Simulation summary

step Mo(CH2CHCH2)4* + O* → Mo(CH2CHCH2)3(CH2CHCH)* + OH* on Mo(110) with a preadsorbed O coverage of 9.1 nm⁻², periodic surface cell of 1.75 square nanometres by harmonic transition-state theory on r2SCAN+rVV10//rev-vdW-DF2 (remark: the same calculation in rev-vdW-DF2 missed its lab check on clean surfaces' barriers; may be too fast, as any rise to the separated fragments isn't counted) → log10 of the forward rate constant in s⁻¹ (200 °C, per site at unit coverages) -0.6, log10 of the forward rate constant in s⁻¹ (300 °C, per site at unit coverages) 1.8, log10 of the forward rate constant in s⁻¹ (400 °C, per site at unit coverages) 3.5
the reaction cyclo[CH2CH2CHCHCH]* → CpH* + H* on Al/Ru-terminated RuAl(110) by harmonic transition-state theory on RPBE//rev-vdW-DF2 → log10 of the forward rate constant in s⁻¹ (200 °C) 11.2, log10 of the forward rate constant in s⁻¹ (300 °C) 11.4, log10 of the forward rate constant in s⁻¹ (400 °C) 11.7, log10 of the backward rate constant in s⁻¹ (300 °C, per site at unit coverages) 7.6
NH2* dissociating to NH* + H* on Al/Cu-terminated θ-CuAl2(101) by harmonic transition-state theory on RPBE//rev-vdW-DF2 → log10 of the forward rate constant in s⁻¹ (200 °C) -0.9, log10 of the forward rate constant in s⁻¹ (300 °C) 1.5, log10 of the forward rate constant in s⁻¹ (400 °C) 3.2, log10 of the backward rate constant in s⁻¹ (300 °C, per site at unit coverages) 1.7
reaction Ru(CH2CHCH2)2(cod)* → Ru(cyclo[CCH2CH2CHCHCH2CH2CH])(CH2CHCH2)2* + H* on Ru(0001) precovered with 7.5 NH per nm², 1.59 nm² cell, cod: 1,5-cyclooctadiene by harmonic transition-state theory on RPBE//rev-vdW-DF2 (remark: the layer has a lower arrangement that the search missed; may be too fast, as any rise to the separated fragments isn't counted; the reactant is unbound in this method, so this means little) → log10 of the forward rate constant in s⁻¹ (200 °C) -9.3, log10 of the forward rate constant in s⁻¹ (300 °C) -5.4, log10 of the forward rate constant in s⁻¹ (400 °C) -2.7
dissociation step *RhH(CO) → *RhH + *CO on the (111) facet of Rh by harmonic transition-state theory on rev-vdW-DF2 (remark: this method missed its lab check on barriers; a ligand is bound by another atom than usual) → log10 of the forward rate constant in s⁻¹ (200 °C) 10.5, log10 of the forward rate constant in s⁻¹ (300 °C) 11.0, log10 of the forward rate constant in s⁻¹ (400 °C) 11.3
dissociation of adsorbed CF3C(O)O into adsorbed CF2C(O)O and F on Ir(100) by harmonic transition-state theory on optB88-vdW//rev-vdW-DF2 (remark: the same calculation in rev-vdW-DF2 missed its lab check on barriers) → log10 of the forward rate constant in s⁻¹ (200 °C) 0.2, log10 of the forward rate constant in s⁻¹ (300 °C) 2.4, log10 of the forward rate constant in s⁻¹ (400 °C) 4.0, log10 of the backward rate constant in s⁻¹ (300 °C, per site at unit coverages) 2.3
dissociation of adsorbed PF3 into adsorbed PF2 and F on the Co/Si-terminated CoSi2(110) surface by harmonic transition-state theory on rev-vdW-DF2 (remark: this method missed its lab check on barriers) → log10 of the forward rate constant in s⁻¹ (200 °C) 3.6, log10 of the forward rate constant in s⁻¹ (300 °C) 5.1, log10 of the forward rate constant in s⁻¹ (400 °C) 6.3, log10 of the backward rate constant in s⁻¹ (300 °C, per site at unit coverages) 5.2, log10 of the reaction probability per collision from the gas (300 °C) -0.1
reaction Cu(CH3CH(CH2)CH3)* + H* → Cu* + CH3CH(CH3)CH3* on Al/Cu-terminated η2-CuAl(001) (axes b < c < a) by harmonic transition-state theory on rev-vdW-DF2 (remark: this method missed its lab check on barriers; a lower minimum lies just before the saddle) → log10 of the forward rate constant in s⁻¹ (200 °C, per site at unit coverages) 1.3, log10 of the forward rate constant in s⁻¹ (300 °C, per site at unit coverages) 3.4, log10 of the forward rate constant in s⁻¹ (400 °C, per site at unit coverages) 4.9
reaction Ni(tmeda)Cl2* → Ni(CH3N(CH2)CH2CH2N(CH3)CH3)Cl2* + H* on Ni/Si-terminated NiSi(111) precovered with 7.8 Ni per nm², 1.54 nm² cell, tmeda: tetramethylethylenediamine by harmonic transition-state theory on r2SCAN+rVV10//rev-vdW-DF2 (remark: the same calculation in rev-vdW-DF2 missed its lab check on clean surfaces' barriers; an adsorbed state may be short-lived; it may split as it lands; may be too fast, as any rise to the separated fragments isn't counted; may be bound too weakly, as this method favours another spin) → log10 of the forward rate constant in s⁻¹ (200 °C) 4.5, log10 of the forward rate constant in s⁻¹ (300 °C) 6.0, log10 of the forward rate constant in s⁻¹ (400 °C) 7.0
elementary reaction Al(CH3)2Cl2(ads) + ZrCl3(ads) → Zr(CH3)Cl3(ads) + Al(CH3)Cl2(ads) on the Al-terminated (110) surface of ZrAl3 (D0_23) by harmonic transition-state theory on RPBE//rev-vdW-DF2 (remark: the saddle is only one stage's, and another may be higher; DFT didn't follow the whole path) → log10 of the forward rate constant in s⁻¹ (200 °C, per site at unit coverages) 3.6, log10 of the forward rate constant in s⁻¹ (300 °C, per site at unit coverages) 5.1, log10 of the forward rate constant in s⁻¹ (400 °C, per site at unit coverages) 6.1, log10 of the backward rate constant in s⁻¹ (300 °C, per site at unit coverages) 1.6
the reaction SiHCl3* → SiCl3* + H* on Si-terminated PtSi(011) (axes b < a < c) precovered with 17.7 Pt per nm², 1.58 nm² cell by harmonic transition-state theory on optB88-vdW//rev-vdW-DF2 (remark: the same calculation in rev-vdW-DF2 missed its lab check on clean surfaces' barriers; an adsorbed state may be short-lived; it may split as it lands; the saddle is mainly another motion than the bond's breaking; may be too fast, as any rise to the separated fragments isn't counted) → log10 of the forward rate constant in s⁻¹ (200 °C) 11.8, log10 of the forward rate constant in s⁻¹ (300 °C) 11.8, log10 of the forward rate constant in s⁻¹ (400 °C) 11.9
dissociation of adsorbed CNC(CH3)NC into adsorbed CNC(CH2)NC and H on Ni(111) by harmonic transition-state theory on rev-vdW-DF2 (remark: this method missed its lab check on barriers) → log10 of the forward rate constant in s⁻¹ (200 °C) -4.0, log10 of the forward rate constant in s⁻¹ (300 °C) -1.2, log10 of the forward rate constant in s⁻¹ (400 °C) 0.9, log10 of the backward rate constant in s⁻¹ (300 °C, per site at unit coverages) 3.6